DFT results

| Crystal | Case | Method | Remark | log10(k_1/s⁻¹), forward step, T = 200 °C | log10(k_1/s⁻¹), forward step, T = 300 °C | log10(k_1/s⁻¹), forward step, T = 400 °C | log₁₀(k_−1/s⁻¹), reverse step, per site with θ = 1 for each reacting adsorbate, T = 300 °C |
|---|---|---|---|---|---|---|---|
| reaction Rh(cyclo[CH2CH2CHCHCH2CHCHCH])(acac)* → Rh(acac)* + cyclo[CH2CH2CHCHCH2CHCHCH]* on Rh(100) | acac: acetylacetonate | harmonic transition-state theory on optB88-vdW//rev-vdW-DF2 | the same calculation in rev-vdW-DF2 missed its lab check on barriers; only an estimate, as no saddle converged | 2.3 | 4.4 | 5.8 | 0.7 |
| the reaction Al(CH3)3Cl* → Al(CH3)2Cl* + CH3* on Al/Cu-terminated θ-CuAl2(101) | - | harmonic transition-state theory on optB88-vdW//rev-vdW-DF2 | the same calculation in rev-vdW-DF2 missed its lab check on barriers | 10.8 | 11.2 | 11.5 | 5.2 |